Simulation summary

Within r2SCAN meta-GGA, Co<sub>4</sub>RuAl<sub>3</sub> in P4mm, No. 99 (remark: doubtful) is found to have a volume per atom of 12 Å³ per atom.
rhombohedral Bi (under uniaxial strain of -0.75% in the [11-20] direction) was studied in PET-OMat-S (machine-learned potential), where its strain energy equals 0.252 meV atom⁻¹ and its σ (uniaxial, tension positive) equals -0.309 GPa.
Within DFT-LDA, C<sub>12</sub>H<sub>9</sub>NOS<sub>2</sub> in P2<sub>1</sub>/c, No. 14 (remark: doubtful) is found to have an electron effective mass of 3.82 mₑ.
Cu2SrCaMg2Si2N6 in C2 was studied in HSE06 hybrid DFT, where its electron effective mass equals 0.41 mₑ.
Ba<sub>2</sub>CdN<sub>2</sub> in I4/mmm, No. 139 (under uniaxial strain of +0.5% in the [110] direction) was studied in HSE06@PBE, where its computed minimum direct band gap equals 1.203 eV.
Within r2SCAN+D3(BJ), C<sub>4</sub>H<sub>10</sub>N<sub>2</sub>O<sub>4</sub> in P2<sub>1</sub>2<sub>1</sub>2<sub>1</sub>, No. 19 (pressure: 8 GPa) is found to have a longest C–neighbour distance in the first coordination sphere of 1.312 Å and a dilatation ΔV/V of -16.62 %.
Sc3AlO in Pm-3m (-3% biaxial strain in the (111) plane) was studied in MACE-MPA-0 (machine-learned potential), where its strain energy equals 21.64 meV atom⁻¹ and its average in-plane stress (tensile positive) equals -7.125 GPa.
Ag3SeO3F3 in R3 was studied in DFT (PBEsol), where its D(E) averaged from about 0.2 eV below to about 0.2 eV above E<sub>F</sub> equals 0.836 states/eV per atom.
Within r2SCAN meta-GGA, Ba2CdSeO6 in Fm-3m is found to have a 50th-percentile optical transition energy of 8.507 eV.
TiNb<sub>2</sub>AlC<sub>2</sub> in P6<sub>3</sub>/mmc, No. 194 was studied in DFT (PBEsol), where its volume per atom equals 13 Å³ per atom.
Re3Pt12Co in P4/mmm was studied in PET-OMat-S (machine-learned potential), where its volume per atom equals 15 Å³ per atom.
Within HSE06+D3(BJ), Hf<sub>3</sub>PtSe<sub>8</sub> in P-3m1, No. 164 ((0001) in-plane biaxial strain of -3%) is found to have a computed bandgap energy of 0.6 eV.
Within WC, V<sub>2</sub>TaNbO<sub>8</sub> in Pnc2, No. 30 (pressure: 12 GPa) is found to have a D(E) averaged from about 0.4 eV below to about 0.4 eV above E<sub>F</sub> of 0.324 states/eV per atom, a near-E<sub>F</sub> spin polarization of 62.02 % and a largest atomic spin magnetic moment of 1.573 μ_B.
Within WC, Mg<sub>4</sub>PtPd<sub>2</sub>Ag in R-3m, No. 166 is found to have a volume per atom of 16 Å³ per atom.
Within rev-vdW-DF2, MoSe2 in P21/m (-1.2% biaxial strain in the (001) plane) is found to have a strain energy of 3.604 meV atom⁻¹ and an average in-plane stress (tensile positive) of -2.233 GPa.
Within DFT (PBEsol), LaIn<sub>2</sub>O<sub>4</sub> in Cmcm, No. 63 is found to have a computed bandgap energy of 0.0 eV.